DFT results

Within r2SCAN+rVV10, CuGeAsTe (space group R3m) is found to have a formation energy of -0.04 eV atom⁻¹.
Ti$_{2}$TaTl (space group P4/mmm) was studied in r²SCAN, where its formation energy equals -0.04 eV atom⁻¹.
(SeBrF$_{5}$)(SeF$_{6}$)$_{11}$ (space group P1) was studied in optB86b-vdW, where its formation energy equals -1.64 eV atom⁻¹.
Within r2SCAN+rVV10, K$_{2}$Ag$_{2}$SnSe$_{4}$ (space group P2/c) is found to have a formation energy of -0.75 eV atom⁻¹.
Within r2SCAN+rVV10, Sr2Mg2P3 (space group C2/m) is found to have a formation energy of -1.16 eV atom⁻¹.
CeAgCd (space group P6$_{3}$/mmc) was studied in r²SCAN, where its formation energy equals -0.31 eV atom⁻¹.
Within r2SCAN+rVV10, Ni(C$_{2}$H$_{3}$N)$_{2}$Br$_{2}$·4H$_{2}$O (space group P2$_{1}$/c) is found to have a formation energy of -0.57 eV atom⁻¹.
Within r2SCAN+rVV10, Zn$_{3}$SeS$_{2}$ (space group Cc) is found to have a formation energy of -0.92 eV atom⁻¹.
Ni$_{6}$InTe$_{2}$ (space group I-4m2) was studied in r2SCAN+rVV10, where its formation energy equals -0.05 eV atom⁻¹.
Within r2SCAN+rVV10, Mg3SeS2 (space group Cc) is found to have a formation energy of -1.57 eV atom⁻¹.
Pd$_{6}$Au$_{5}$As (space group Immm) was studied in r²SCAN, where its formation energy equals -0.19 eV atom⁻¹.
Ga16Ge32Sb16Cl (space group P2) (no spin) was studied in r2SCAN+rVV10, where its formation energy equals 0.03 eV atom⁻¹.
Within r²SCAN, Sc4Pt2GeAs (space group Pm) is found to have a formation energy of -1.23 eV atom⁻¹.
Hf$_{3}$Ni$_{4}$Ge$_{4}$ (space group Immm) was studied in LDA, where its formation energy equals -0.76 eV atom⁻¹.
In experiments on Na2S2O7 (P-1), the formation enthalpy is -1938 kJ/mol (298 K). Na$_{2}$S$_{2}$O$_{7}$ (space group P-1) was studied in r²SCAN, where its formation energy equals -1.75 eV atom⁻¹.
Pb7Bi4Se13 (space group C2/m) was studied in r2SCAN+rVV10, where its formation energy equals -0.57 eV atom⁻¹.
Within r2SCAN+D4, ThNI (space group P4/nmm) is found to have a formation energy of -2.07 eV atom⁻¹.
Cs3W2N5 (space group I41) was studied in r²SCAN, where its formation energy equals -0.64 eV atom⁻¹.
CuPtAsSe$_{2}$ (space group Cmc2$_{1}$) was studied in r²SCAN, where its formation energy equals -0.41 eV atom⁻¹.
YCo$_{3}$Ni$_{2}$ (space group P6/mmm) was studied in r²SCAN, where its formation energy equals -0.14 eV atom⁻¹.
Within r2SCANh, Ba$_{7}$SrZn$_{16}$O$_{24}$ (space group Fmmm) is found to have a formation energy of -2.05 eV atom⁻¹.
Within r2SCAN+rVV10, CuZnAuSnSe$_{4}$ (space group I-4) is found to have a formation energy of -0.35 eV atom⁻¹.
Zr7Pd16Ga8Pb (space group Fm-3m) was studied in r²SCAN, where its formation energy equals -0.68 eV atom⁻¹.
Ce3MgIr8 (space group R3m) was studied in r²SCAN, where its formation energy equals -0.70 eV atom⁻¹.